First-principles data

Zr₆AlO in #148 by r²SCAN -> zirconium 4d occupation number per atom 3.0, normalized first moment of the occupied Zr 4d projected density of states about EF -1.45 eV, aluminum 3p occupation number per atom 2.5, normalized first moment of the occupied Al 3p projected density of states about EF -2.11 eV, oxygen 2p occupation number per atom 4.8, normalized first moment of the occupied O 2p projected density of states about EF -7.11 eV
W₂Fe₃Al₂ in #160 by r²SCAN -> tungsten 5d occupation number per atom 4.9, barycentre of the filled part of the W 5d band referenced to the valence band edge Ev -2.77 eV, iron 3d occupation number per atom 7.0, barycentre of the filled part of the Fe 3d band referenced to the valence band edge Ev -1.68 eV, aluminum 3p occupation number per atom 2.4, barycentre of the filled part of the Al 3p band referenced to the valence band edge Ev -3.11 eV
SmPtSn in #62 by r²SCAN -> tin 5p occupation number per atom 2.9, normalized first moment of the occupied Sn 5p projected density of states about EF -2.95 eV
AgZrSnS₄ in #74 by r²SCAN -> sulfur 3p occupation number per atom 4.7, normalized first moment of the occupied S 3p projected density of states about EF -3.55 eV
Er₃Fe₂Ge₃ in #63 by r²SCAN -> germanium 4p occupation number per atom 3.2, normalized first moment of the occupied Ge 4p projected density of states about EF -2.95 eV
CsKCd2BiSb in P3m1 by r2SCAN+rVV10 -> cesium 5p occupation number per atom 6.0, normalized first moment of the occupied Cs 5p projected density of states about EF -9.45 eV, potassium 3p occupation number per atom 6.0, normalized first moment of the occupied K 3p projected density of states about EF -14.62 eV, cadmium 4d occupation number per atom 10, normalized first moment of the occupied Cd 4d projected density of states about EF -9.03 eV
Mg₃Pd₂PtZn₃ in #189 by r²SCAN -> palladium 4d occupation number per atom 9.6, normalized first moment of the occupied Pd 4d projected density of states about EF -3.26 eV, platinum 5d occupation number per atom 9.4, normalized first moment of the occupied Pt 5d projected density of states about EF -3.70 eV, zinc 3d occupation number per atom 10, normalized first moment of the occupied Zn 3d projected density of states about EF -7.52 eV
PbZnCoF6 in P-31c by r2SCAN+U -> cobalt 3d occupation number per atom 7.1, barycentre of the filled part of the Co 3d band referenced to the valence band edge Ev -2.20 eV, fluorine 2p occupation number per atom 5.7, barycentre of the filled part of the F 2p band referenced to the valence band edge Ev -3.98 eV
YbYGe₂O₇ in #5 by r²SCAN -> germanium 4s occupation number per atom 0.5, barycentre of the filled part of the Ge 4s band referenced to the valence band edge Ev -7.16 eV, germanium 4p occupation number per atom 1.0, barycentre of the filled part of the Ge 4p band referenced to the valence band edge Ev -4.13 eV, oxygen 2p occupation number per atom 5.0, barycentre of the filled part of the O 2p band referenced to the valence band edge Ev -2.36 eV
Sc₈MgZr₂ in #12 by r²SCAN -> scandium 3d occupation number per atom 1.8, normalized first moment of the occupied Sc 3d projected density of states about EF -0.94 eV, zirconium 4d occupation number per atom 3.3, normalized first moment of the occupied Zr 4d projected density of states about EF -1.08 eV
SrHg in #221 by r²SCAN -> mercury 5d occupation number per atom 10, normalized first moment of the occupied Hg 5d projected density of states about EF -7.50 eV
C14H26N2O8 in C2 by r2SCAN+rVV10 -> carbon 2p occupation number per atom 2.7, barycentre of the filled part of the C 2p band referenced to the valence band edge Ev -4.16 eV, hydrogen 1s occupation number per atom 0.6, barycentre of the filled part of the H 1s band referenced to the valence band edge Ev -4.94 eV, oxygen 2p occupation number per atom 4.7, barycentre of the filled part of the O 2p band referenced to the valence band edge Ev -2.90 eV
Fe₂Ni₅Pt₄ in #12 by r²SCAN -> iron 3d occupation number per atom 6.5, normalized first moment of the occupied Fe 3d projected density of states about EF -3.62 eV, nickel 3d occupation number per atom 8.8, normalized first moment of the occupied Ni 3d projected density of states about EF -2.12 eV, platinum 5d occupation number per atom 9.0, normalized first moment of the occupied Pt 5d projected density of states about EF -3.83 eV
Pb₄O₂SCl₂ in #12 by r2SCAN+rVV10 -> lead 6s occupation number per atom 1.8, barycentre of the filled part of the Pb 6s band referenced to the valence band edge Ev -6.51 eV, lead 6p occupation number per atom 1.1, barycentre of the filled part of the Pb 6p band referenced to the valence band edge Ev -3.09 eV, oxygen 2p occupation number per atom 4.9, barycentre of the filled part of the O 2p band referenced to the valence band edge Ev -2.81 eV
CoRh₄Ga₅ in #123 by r²SCAN -> cobalt 3d occupation number per atom 7.9, normalized first moment of the occupied Co 3d projected density of states about EF -2.02 eV, rhodium 4d occupation number per atom 8.4, normalized first moment of the occupied Rh 4d projected density of states about EF -3.15 eV, gallium 4s occupation number per atom 1.0, normalized first moment of the occupied Ga 4s projected density of states about EF -8.13 eV
Nb₅GaAs₂ in #140 by r²SCAN -> arsenic 4s occupation number per atom 1.4, normalized first moment of the occupied As 4s projected density of states about EF -12.44 eV, arsenic 4p occupation number per atom 3.5, normalized first moment of the occupied As 4p projected density of states about EF -4.74 eV
Ag₂CuGeS₄ in #82 by r²SCAN -> silver 4d occupation number per atom 9.8, normalized first moment of the occupied Ag 4d projected density of states about EF -3.39 eV, copper 3d occupation number per atom 9.6, normalized first moment of the occupied Cu 3d projected density of states about EF -2.07 eV, germanium 4s occupation number per atom 1.2, normalized first moment of the occupied Ge 4s projected density of states about EF -10.42 eV
Ag₂Cr₂GeS₆ in #12 by r²SCAN -> silver 4d occupation number per atom 9.8, barycentre of the filled part of the Ag 4d band referenced to the valence band edge Ev -3.41 eV, chromium 3d occupation number per atom 4.7, barycentre of the filled part of the Cr 3d band referenced to the valence band edge Ev -2.00 eV, germanium 4s occupation number per atom 1.3, barycentre of the filled part of the Ge 4s band referenced to the valence band edge Ev -9.29 eV
Ag₄Au₂In in #12 by r²SCAN -> indium 5p occupation number per atom 2.3, normalized first moment of the occupied In 5p projected density of states about EF -3.21 eV
Na₂Pd(NO₂)₄ in #33 by r²SCAN -> palladium 4d occupation number per atom 8.8, barycentre of the filled part of the Pd 4d band referenced to the valence band edge Ev -2.13 eV, nitrogen 2p occupation number per atom 2.5, barycentre of the filled part of the N 2p band referenced to the valence band edge Ev -7.66 eV, oxygen 2p occupation number per atom 4.5, barycentre of the filled part of the O 2p band referenced to the valence band edge Ev -4.17 eV
ScZn₃ in #225 by r²SCAN -> scandium 3d occupation number per atom 2.6, normalized first moment of the occupied Sc 3d projected density of states about EF -2.23 eV, zinc 3d occupation number per atom 10, normalized first moment of the occupied Zn 3d projected density of states about EF -7.86 eV
RhIrPt₆ in #12 by r²SCAN -> rhodium 4d occupation number per atom 8.2, normalized first moment of the occupied Rh 4d projected density of states about EF -2.74 eV, iridium 5d occupation number per atom 7.9, normalized first moment of the occupied Ir 5d projected density of states about EF -3.29 eV, platinum 5d occupation number per atom 8.9, normalized first moment of the occupied Pt 5d projected density of states about EF -3.67 eV
BaAg₁₀In₂ in #69 by r²SCAN -> indium 5p occupation number per atom 2.7, normalized first moment of the occupied In 5p projected density of states about EF -3.29 eV
La₂FePdO₆ in #12 by r2SCAN+U -> palladium 4d occupation number per atom 8.2, barycentre of the filled part of the Pd 4d band referenced to the valence band edge Ev -3.61 eV, oxygen 2p occupation number per atom 4.9, barycentre of the filled part of the O 2p band referenced to the valence band edge Ev -3.59 eV